{"compound": "gaseous Bi(OMe)3⁺", "system": "doublet, cation of: trimethoxobismuth", "method": "ωB97X-D3(BJ)", "minimum center–ligand bond length r(Bi–O) [Å]": 1.980, "longest Bi(center)–O(ligand) distance [Å]": 2.375, "smallest O–Bi–O bond angle [degrees]": 87, "widest O–Bi–O angle [degrees]": 95}
{"compound": "gaseous Bi(OtBu)3⁺", "system": "doublet, cation of: tris(tert-butoxo)bismuth", "method": "ωB97X-D3(BJ)", "minimum center–ligand bond length r(Bi–O) [Å]": 2.008, "longest Bi(center)–O(ligand) distance [Å]": 2.285, "smallest O–Bi–O bond angle [degrees]": 88, "widest O–Bi–O angle [degrees]": 95}
{"compound": "gaseous [Bi(OEt)3]2", "method": "PBE0-D3(BJ)", "min. d(Bi-O) (central atom–ligand) [Å]": 2.061, "r_max(Bi–O), central atom to ligand [Å]": 2.650, "IAO partial charge of the central Bi atom [e]": 1.48, "net Bader charge on the Bi center [e]": 1.86, "distance between the two central atoms [Å]": 3.625}